{"compound": "SiI2* on Si-terminated Mo5Si3(110)", "method": "detailed balance with unit sticking on rev-vdW-DF2", "remark": "this method missed its lab check on binding energies", "log10 of the desorption rate constant in s⁻¹ (200 °C)": -11.7, "log10 of the desorption rate constant in s⁻¹ (300 °C)": -6.7, "log10 of the desorption rate constant in s⁻¹ (400 °C)": -3.1}
{"compound": "SiH2Cl2* on Si-terminated CoSi2(111)", "method": "detailed balance with unit sticking on optB88-vdW//rev-vdW-DF2", "remark": "the same calculation in rev-vdW-DF2 missed its lab check on binding energies", "log10 of the desorption rate constant in s⁻¹ (200 °C)": 11.6, "log10 of the desorption rate constant in s⁻¹ (300 °C)": 12.2, "log10 of the desorption rate constant in s⁻¹ (400 °C)": 12.6}
{"compound": "adsorbed CH3Cl on the Si-terminated (011) surface of MnP-type RhSi (axis convention b < a < c)", "method": "detailed balance with unit sticking on optB88-vdW//rev-vdW-DF2", "remark": "the same calculation in rev-vdW-DF2 missed its lab check on binding energies", "log10 of the desorption rate constant in s⁻¹ (200 °C)": 10.2, "log10 of the desorption rate constant in s⁻¹ (300 °C)": 10.9, "log10 of the desorption rate constant in s⁻¹ (400 °C)": 11.3}
{"compound": "Al(N(CH3)2)Cl2 adsorbed on Al-terminated RuAl(100)", "method": "detailed balance with unit sticking on rev-vdW-DF2", "remark": "this method missed its lab check on binding energies", "log10 of the desorption rate constant in s⁻¹ (200 °C)": -11.3, "log10 of the desorption rate constant in s⁻¹ (300 °C)": -6.1, "log10 of the desorption rate constant in s⁻¹ (400 °C)": -2.5}
{"compound": "CH3NC(CH3)NCH2 adsorbed on the Al-terminated θ-CuAl2(001) surface", "method": "detailed balance with unit sticking on RPBE//rev-vdW-DF2", "remark": "the same calculation in rev-vdW-DF2 missed its lab check on binding energies", "log10 of the desorption rate constant in s⁻¹ (200 °C)": -4.4, "log10 of the desorption rate constant in s⁻¹ (300 °C)": -0.4, "log10 of the desorption rate constant in s⁻¹ (400 °C)": 2.5}
{"compound": "SiCl3N(CH3)2* on Si-terminated TiSi(210) (cell axes b < c < a)", "method": "detailed balance with unit sticking on optB88-vdW//rev-vdW-DF2", "remark": "the same calculation in rev-vdW-DF2 missed its lab check on binding energies", "log10 of the desorption rate constant in s⁻¹ (200 °C)": 7.4, "log10 of the desorption rate constant in s⁻¹ (300 °C)": 9.1, "log10 of the desorption rate constant in s⁻¹ (400 °C)": 10.2}
{"compound": "adsorbed HF on Cu(111)", "method": "detailed balance with unit sticking on rev-vdW-DF2", "remark": "this method missed its lab check on binding energies", "log10 of the desorption rate constant in s⁻¹ (200 °C)": 11.9, "log10 of the desorption rate constant in s⁻¹ (300 °C)": 12.1, "log10 of the desorption rate constant in s⁻¹ (400 °C)": 12.2}
{"compound": "CH2NH(ads) on NiSi(111) with Ni/Si termination", "method": "detailed balance with unit sticking on RPBE//rev-vdW-DF2", "remark": "the same calculation in rev-vdW-DF2 missed its lab check on binding energies", "log10 of the desorption rate constant in s⁻¹ (200 °C)": 1.0, "log10 of the desorption rate constant in s⁻¹ (300 °C)": 4.0, "log10 of the desorption rate constant in s⁻¹ (400 °C)": 6.0}
{"compound": "Ru(acac)2(CO)2 adsorbed on Ru(0001)", "system": "acac: acetylacetonate", "method": "detailed balance with unit sticking on r²SCAN+rVV10//rev-vdW-DF2", "remark": "the same calculation in rev-vdW-DF2 missed its lab check on binding energies", "log10 of the desorption rate constant in s⁻¹ (200 °C)": -18.8, "log10 of the desorption rate constant in s⁻¹ (300 °C)": -11.7, "log10 of the desorption rate constant in s⁻¹ (400 °C)": -6.8}
{"compound": "adsorbed CH2CO on Mo(321)", "method": "detailed balance with unit sticking on RPBE//rev-vdW-DF2", "remark": "the same calculation in rev-vdW-DF2 missed its lab check on binding energies", "log10 of the desorption rate constant in s⁻¹ (200 °C)": -2.3, "log10 of the desorption rate constant in s⁻¹ (300 °C)": 1.2, "log10 of the desorption rate constant in s⁻¹ (400 °C)": 3.7}
{"compound": "SiH3CH3(ads) on Ti5Si3(0001) with Si/Ti termination", "method": "detailed balance with unit sticking on rev-vdW-DF2", "remark": "this method missed its lab check on binding energies; the program warned about an electronic state", "log10 of the desorption rate constant in s⁻¹ (200 °C)": -9.1, "log10 of the desorption rate constant in s⁻¹ (300 °C)": -4.6, "log10 of the desorption rate constant in s⁻¹ (400 °C)": -1.4}
{"compound": "Al(CH3CH(CH2)CH3)2(CH3CH(CH3)O) adsorbed on Al-terminated Al3Ti(110)", "method": "detailed balance with unit sticking on r²SCAN+rVV10//rev-vdW-DF2", "remark": "the same calculation in rev-vdW-DF2 missed its lab check on binding energies; some starts fell apart, so it may be short-lived", "log10 of the desorption rate constant in s⁻¹ (200 °C)": -2.8, "log10 of the desorption rate constant in s⁻¹ (300 °C)": 1.0, "log10 of the desorption rate constant in s⁻¹ (400 °C)": 3.6}
{"compound": "HF* on Si-terminated NbSi2(10-12)", "method": "detailed balance with unit sticking on r²SCAN+rVV10//rev-vdW-DF2", "remark": "the same calculation in rev-vdW-DF2 missed its lab check on binding energies", "log10 of the desorption rate constant in s⁻¹ (200 °C)": 11.6, "log10 of the desorption rate constant in s⁻¹ (300 °C)": 11.9, "log10 of the desorption rate constant in s⁻¹ (400 °C)": 12.1}
{"compound": "CH3CHCH2* on Si-terminated TaSi2(10-12)", "method": "detailed balance with unit sticking on optB88-vdW//rev-vdW-DF2", "remark": "the same calculation in rev-vdW-DF2 missed its lab check on binding energies", "log10 of the desorption rate constant in s⁻¹ (200 °C)": 7.9, "log10 of the desorption rate constant in s⁻¹ (300 °C)": 9.7, "log10 of the desorption rate constant in s⁻¹ (400 °C)": 10.9}
{"compound": "SiCl2 adsorbed on Ru/Si-terminated CsCl-type RuSi(110)", "method": "detailed balance with unit sticking on RPBE//rev-vdW-DF2", "remark": "the same calculation in rev-vdW-DF2 missed its lab check on binding energies", "log10 of the desorption rate constant in s⁻¹ (200 °C)": -1.5, "log10 of the desorption rate constant in s⁻¹ (300 °C)": 1.6, "log10 of the desorption rate constant in s⁻¹ (400 °C)": 3.8}
{"compound": "adsorbed HCl on W(110)", "method": "detailed balance with unit sticking on r²SCAN+rVV10//rev-vdW-DF2", "remark": "the same calculation in rev-vdW-DF2 missed its lab check on binding energies", "log10 of the desorption rate constant in s⁻¹ (200 °C)": 10.0, "log10 of the desorption rate constant in s⁻¹ (300 °C)": 10.6, "log10 of the desorption rate constant in s⁻¹ (400 °C)": 11.1}
{"compound": "RhF3 adsorbed on Rh(111)", "method": "detailed balance with unit sticking on optB88-vdW//rev-vdW-DF2", "remark": "the same calculation in rev-vdW-DF2 missed its lab check on binding energies; some starts fell apart, so it may be short-lived", "log10 of the desorption rate constant in s⁻¹ (200 °C)": -21.3, "log10 of the desorption rate constant in s⁻¹ (300 °C)": -14.5, "log10 of the desorption rate constant in s⁻¹ (400 °C)": -9.8}
{"compound": "CH3Cl(ads) on NiAl(110) with Al/Ni termination", "method": "detailed balance with unit sticking on rev-vdW-DF2", "remark": "this method missed its lab check on binding energies", "log10 of the desorption rate constant in s⁻¹ (200 °C)": 11.6, "log10 of the desorption rate constant in s⁻¹ (300 °C)": 12.0, "log10 of the desorption rate constant in s⁻¹ (400 °C)": 12.2}
{"compound": "SiCl3I/TiSi2(021) adsorption system (C49 phase, Si outermost layer, axes ordered a < c < b)", "method": "detailed balance with unit sticking on rev-vdW-DF2", "remark": "this method missed its lab check on binding energies", "log10 of the desorption rate constant in s⁻¹ (200 °C)": 12.8, "log10 of the desorption rate constant in s⁻¹ (300 °C)": 13.4, "log10 of the desorption rate constant in s⁻¹ (400 °C)": 13.7}
{"compound": "adsorbed CO2 on Co(0001)", "method": "detailed balance with unit sticking on optB88-vdW//rev-vdW-DF2", "remark": "the same calculation in rev-vdW-DF2 missed its lab check on binding energies", "log10 of the desorption rate constant in s⁻¹ (200 °C)": 11.9, "log10 of the desorption rate constant in s⁻¹ (300 °C)": 12.1, "log10 of the desorption rate constant in s⁻¹ (400 °C)": 12.3}
{"compound": "WO2Cl2 adsorbed on Si-terminated tetragonal WSi2(112)", "method": "detailed balance with unit sticking on rev-vdW-DF2", "remark": "this method missed its lab check on binding energies", "log10 of the desorption rate constant in s⁻¹ (200 °C)": -12.4, "log10 of the desorption rate constant in s⁻¹ (300 °C)": -7.1, "log10 of the desorption rate constant in s⁻¹ (400 °C)": -3.4}
{"compound": "HCHO* on Si-terminated Mo3Si(110)", "method": "detailed balance with unit sticking on r²SCAN+rVV10//rev-vdW-DF2", "remark": "the same calculation in rev-vdW-DF2 missed its lab check on binding energies", "log10 of the desorption rate constant in s⁻¹ (200 °C)": 3.2, "log10 of the desorption rate constant in s⁻¹ (300 °C)": 5.6, "log10 of the desorption rate constant in s⁻¹ (400 °C)": 7.3}
{"compound": "adsorbed CH3CH2OH on Ir(111)", "method": "detailed balance with unit sticking on rev-vdW-DF2", "remark": "this method missed its lab check on binding energies", "log10 of the desorption rate constant in s⁻¹ (200 °C)": 8.8, "log10 of the desorption rate constant in s⁻¹ (300 °C)": 10.1, "log10 of the desorption rate constant in s⁻¹ (400 °C)": 11.0}
{"compound": "NH3 adsorbed on Co/Si-terminated CoSi(100)", "method": "detailed balance with unit sticking on r²SCAN+rVV10//rev-vdW-DF2", "remark": "the same calculation in rev-vdW-DF2 missed its lab check on binding energies; the slab's lower magnetic state isn't used", "log10 of the desorption rate constant in s⁻¹ (200 °C)": 2.2, "log10 of the desorption rate constant in s⁻¹ (300 °C)": 4.5, "log10 of the desorption rate constant in s⁻¹ (400 °C)": 6.1}
{"compound": "HCHO adsorbed on Al/Rh-terminated RhAl(110)", "method": "detailed balance with unit sticking on rev-vdW-DF2", "remark": "this method missed its lab check on binding energies", "log10 of the desorption rate constant in s⁻¹ (200 °C)": 5.0, "log10 of the desorption rate constant in s⁻¹ (300 °C)": 7.1, "log10 of the desorption rate constant in s⁻¹ (400 °C)": 8.6}
{"compound": "cyclo-CH(CH2CH3)CH2CH2CH2CH2_ads at the Al/Co-terminated CoAl(110) surface", "method": "detailed balance with unit sticking on optB88-vdW//rev-vdW-DF2", "remark": "the same calculation in rev-vdW-DF2 missed its lab check on binding energies", "log10 of the desorption rate constant in s⁻¹ (200 °C)": 8.6, "log10 of the desorption rate constant in s⁻¹ (300 °C)": 10.1, "log10 of the desorption rate constant in s⁻¹ (400 °C)": 11.1}
{"compound": "Al(N(CH3)2)3 adsorbed on Al-terminated Al3Ta(110)", "method": "detailed balance with unit sticking on rev-vdW-DF2", "remark": "this method missed its lab check on binding energies", "log10 of the desorption rate constant in s⁻¹ (200 °C)": -10.9, "log10 of the desorption rate constant in s⁻¹ (300 °C)": -5.6, "log10 of the desorption rate constant in s⁻¹ (400 °C)": -1.8}
{"compound": "Ir(EtCp)(cod) adsorbed on Al/Ir-terminated IrAl(110)", "system": "cod: 1,5-cyclooctadiene", "method": "detailed balance with unit sticking on optB88-vdW//rev-vdW-DF2", "remark": "the same calculation in rev-vdW-DF2 missed its lab check on binding energies", "log10 of the desorption rate constant in s⁻¹ (200 °C)": 6.1, "log10 of the desorption rate constant in s⁻¹ (300 °C)": 8.2, "log10 of the desorption rate constant in s⁻¹ (400 °C)": 9.6}
{"compound": "CH3NCH2 adsorbed on Si-terminated t-MoSi2(112)", "method": "detailed balance with unit sticking on rev-vdW-DF2", "remark": "this method missed its lab check on binding energies", "log10 of the desorption rate constant in s⁻¹ (200 °C)": 1.2, "log10 of the desorption rate constant in s⁻¹ (300 °C)": 4.1, "log10 of the desorption rate constant in s⁻¹ (400 °C)": 6.1}
{"compound": "CO adsorbed on Al/Sc-terminated Al3Sc(111)", "method": "detailed balance with unit sticking on RPBE//rev-vdW-DF2", "remark": "the same calculation in rev-vdW-DF2 missed its lab check on binding energies; some starts fell apart, so it may be short-lived", "log10 of the desorption rate constant in s⁻¹ (200 °C)": 7.5, "log10 of the desorption rate constant in s⁻¹ (300 °C)": 8.8, "log10 of the desorption rate constant in s⁻¹ (400 °C)": 9.7}
{"compound": "adsorbed SiCl3OC(CH3)(CHC(CH3)(O)) on IrSi(011) (Si termination, lattice parameters b < a < c)", "method": "detailed balance with unit sticking on r²SCAN+rVV10//rev-vdW-DF2", "remark": "the same calculation in rev-vdW-DF2 missed its lab check on binding energies; a lower, chelated state may have been missed", "log10 of the desorption rate constant in s⁻¹ (200 °C)": -7.2, "log10 of the desorption rate constant in s⁻¹ (300 °C)": -2.6, "log10 of the desorption rate constant in s⁻¹ (400 °C)": 0.6}
{"compound": "CO adsorbed at the Ni-terminated (100) face of δ-Ni2Si, with axes b < a < c", "method": "detailed balance with unit sticking on optB88-vdW//rev-vdW-DF2", "remark": "the same calculation in rev-vdW-DF2 missed its lab check on binding energies", "log10 of the desorption rate constant in s⁻¹ (200 °C)": -2.7, "log10 of the desorption rate constant in s⁻¹ (300 °C)": 0.4, "log10 of the desorption rate constant in s⁻¹ (400 °C)": 2.6}